Calculated properties

LDA+U run on monoclinic HgCdCu4Si2O8 (space group Pm) (remark: doubtful: it includes the strain energy of another functional's geometry) finished: energy relative to the composition-weighted average of Cu2HgSiO4 and Cu2CdSiO4 in their Pmn21 forms = 0.761 meV/atom